compound	symmetry	system	functional	remark	result
(201̄)-oriented BSe surface	C2/m	-	r2SCAN+rVV10	-	surface formation energy 0.14 J m⁻²
(011)-oriented C₆Te₂F₁₂ surface	P2₁/c	-	band alignment in G0W0 (on r2SCAN's bands)	about 0.4 eV less on a face of like energy	G0W0 ionization potential 8.14 eV; EA (G0W0, most stable surface) 3.31 eV
Hf₂NbB₆	P6/mmm	-	r2SCAN	-	net magnetization 0.00 μB/atom
Ga3AlO6	P-1	interstitial Ni	r2SCAN, against HSE06's band edges	-	donor level below the CBM 1.28 eV; deepest defect level measured from the nearest band edge 1.91 eV